Computed values

We ran spin-polarized r²SCAN+rVV10 on geometries relaxed without spin on a shorted capacitor of tetragonal (P42/nmc) Hf0.5Zr0.5O2 (100) between RuAl(110) electrodes (8 cation planes thick, ordered alloy, clamped to the polar phase's lattice, pseudocubic indices, fourfold axis in the plane along the polar phase's long axis, CsCl-type RuAl strained to fit the film, abrupt single-domain model) (remark: not checked against measurements) and found that its energy relative to the same capacitor with a polar film is 58 meV per formula unit.